Computed values

We ran HSE06 hybrid DFT on CaAg2MgF6 (P21/c) and found that its computed min. direct gap is 4.41 eV and its computed electronic band gap E_g with SOC included is 4.19 eV.